Compound  System  Functional  Remark  Oxygen–hafnium bond length [angstrom]  O(surface)-Si(adsorbate) bond distance [angstrom]
clean (001)-oriented monoclinic HfO2 surface  surface O atom (bonded to Hf, and to Si of the adsorbate; 0.8 Å above the adsorbate-free surface's top heavy atom) beside reacted Si2Cl6 (split into Cl4Si2 (on O) and 2 × Cl (on Hf)), coverage 0.95 per nm²  r2SCAN+rVV10  the surface is metastable, as it has a lower form; other products may be lower  1.94  1.61